We ran SCAN on Mn2B (I4/mcm, #140) (-1.5% uniaxial strain along [100]) and found that its DOS near EF (about ±0.2 eV) is 0.790 states/eV per atom.